DFT results

At the r2SCAN level, a (010)-oriented surface of HfSnO$_4$ [P2$_1$/c] (slab thickness = 7.2 Å) shows an electron affinity of 5.15 eV.
According to PBEsol, a N$_\text{i}^{0}$ center in Li$_3$Cu$_2$O$_4$ [C2/m] (27 atoms per supercell, pure elements as reference) has an E$_f$ of 2.47 eV.
Measurements on SnS2 (P-3m1) find an ionisation energy of 6.44 eV (single crystal, 300 K, slight surface contamination, possible band bending, XPS). According to optB88-vdW, a sheet of 2H-SnS$_2$ (4-layer) has an ionization potential (IP) of 6.71 eV.
According to PBEsol, a (100)-oriented surface of OsO$_2$ [P4$_2$/mnm] (slab thickness = 4.5 Å) has a specific surface energy of 2.06 J/m².